First-principles data

Compound & Case & Theory & Seebeck coefficient at 300 K (doping 1e+18 per cm³) [μV/K] & Seebeck coefficient at 300 K (doping 1e+19 per cm³) [μV/K] \\
\hline
chalcopyrite silver indium telluride & electrons & HSE06 + spin-orbit coupling & -184 & -60 \\